DFT results

orthorhombic Cd<sub>2</sub>Sb<sub>2</sub>O<sub>7</sub> [Imma] by r²SCAN → electron effective mass 0.23 m0
monoclinic Tl<sub>3</sub>Ac<sub>2</sub>NpS<sub>6</sub> [C2/m] by r2SCAN+rVV10 → electron effective mass 1.00 m0
monoclinic KAuAsS<sub>3</sub> [C2/m] by r2SCAN+rVV10 → electron effective mass 0.42 m0
monoclinic KHgIBr<sub>2</sub> [P2<sub>1</sub>/m] by r2SCAN+rVV10 → electron effective mass 0.49 m0
monoclinic C<sub>6</sub>H<sub>18</sub>SSi<sub>2</sub> [C2/c] by r2SCAN+rVV10 → electron effective mass 0.57 m0
NaMgCrF6 [P-31c] by r2SCAN+U → electron effective mass 37.00 m0
Li3SmTb2Te6 [C2/m] by r2SCAN+rVV10 → electron effective mass 0.39 m0
tetragonal Ag<sub>5</sub>ScF<sub>8</sub> [I-4] by r²SCAN → electron effective mass 0.50 m0
monoclinic RbAgZrSeS<sub>2</sub> [P2<sub>1</sub>/m] by r2SCAN+rVV10 → electron effective mass 0.93 m0
monoclinic KCaTiCl<sub>6</sub> [C2/c] by r2SCAN+U+rVV10 → electron effective mass 27.00 m0
C24H28Co2 [P-1] by r2SCAN+rVV10 → electron effective mass 10.00 m0
tetragonal VSiO(PO<sub>4</sub>)<sub>2</sub> [P4/ncc] by r2SCAN+U → electron effective mass 6.20 m0